DFT results

Within v2-sregTM, AgCu3 intermetallic (C2/m) is found to have a density of states N(E) averaged over approximately EF ± 0.2 eV of 0.295 states/eV per atom and an average electron speed at the Fermi level of 10.15 10⁵ m/s.
Within PBEsol, Y3PdAg2 intermetallic (P4/mmm) is found to have a density of states N(E) averaged over approximately EF ± 0.2 eV of 0.779 states/eV per atom, a modulus of rigidity (Hill average) of 33.83 GPa, an E_VRH of 89.30 GPa, a C11 of 126.2 GPa, a C12 of 60.85 GPa and a C13 of 62.59 GPa.